Calculated properties

Al7GaO48Si16(010) slab (P1, #1) / r2SCAN+rVV10 / E_surf: 0.13 J/m²
CoFe7 (Im-3m, #229), neutral vacancy on the Co sublattice (V_Co), cobalt-rich environment / r2SCAN / formation energy E_f: 2.79 eV